## KCdGeBr5 (C2/c)
r2SCAN+rVV10 results
ΔE_hull: 67 meV/atom
E_coh per atom: 2.77 eV/atom
density ρ: 3.90 g/cm3